Simulation summary

Re on the Ni site in L10 NiFe (with 12.5% rhenium) was studied in r²SCAN (remark: doubtful), where its unit cell dimension a equals 2.517 Å, its lattice parameter c equals 3.582 Å, its average bond length at the dopant site (12 nearest neighbors) equals 2.550 Å and its volume change per atom equals 1.660 %.
ordered Ir$_3$Te$_{0.5}$S$_{1.5}$ (#146) was studied in PET-OMAD-S (machine-learned potential), where its maximum phonon frequency at Γ (simulation cell) equals 336.2 cm⁻¹.
Ti$_2$CoAl$_2$ (#107) was studied in WC, where its electronic density of states near the Fermi level (within about 0.4 eV) equals 0.826 states/eV per atom.
Within r²SCAN, Ba$_2$In$_3$GaO$_8$ (#166) is found to have an effective mass of electrons of 0.31 m₀.
V$_3$NiPt (#63) was studied in r²SCAN, where its electronic density of states near the Fermi level (within about 0.4 eV) equals 0.854 states/eV per atom.
LaYPo$_2$ (#123) was studied in PET-MAD-S 1.6 (machine-learned potential) (remark: doubtful: the cell and its end members may not have kept one structure), where its energy of mixing ΔE$_{mix}$ (reference states: LaPo and YPo, both in space group Fm$\bar{3}$m) equals 11.86 meV/atom.
Fe substituting for Pt (next to 8 Cr and 4 Pt) in Cr5Pt3 (Cmmm) (1 in 12) was studied in r²SCAN (remark: doubtful: it includes the strain energy of another functional's geometry), where its substitution energy E$_{sub}$ equals 2.2 eV.
Within r²SCAN+rVV10, a sheet of ZrWMoS6 (Cm) (2 layers) is found to have a cleavage energy of 0.4 J/m².
Within PET-OMat-S (machine-learned potential), a neutral Mn vacancy (next to 6 Co and 2 Ni) in Mn6Co5Ni (Immm) (24-atom cell, from the pure elements) is found to have an E$_{form}$ of 2.3 eV.
In substituting for Ga in Mg2Ir5GaB2 (P4/mbm) (1 in 4) was studied in LDA (remark: doubtful), where its electronic density of states near the Fermi level (within about 0.4 eV) equals 0.315 states/eV per atom.
Ga on the Sc site (site 2 of 3) in Y$_2$Sc$_3$AlN$_6$ (#5) (1/9 substitution) was studied in PBEsol, where its substitution energy E$_{sub}$ equals 3.8 eV.
The (001) surface of AgAs2 (P21/c) (11.6 Å film) was studied in sX-LDA, where its electron affinity equals 5.0 eV.